Calculated properties

Formula, Functional, Remark, Adatom migration barrier for hopping in the most favourable direction [eV]
single adatom of F on a one-layer-thick MoSe2 sheet, HSE06//r²SCAN+rVV10, the same calculation in r2SCAN+rVV10 missed its lab check on barriers, 0.542
single Cr adatom on Cl-terminated Si(111) (one Cl per surface Si atom), GGA-PBEsol, "the same calculation in r2SCAN+rVV10 missed its lab check on barriers; the adatom is metastable, as it's lower once it enters or rearranges the surface", 0.165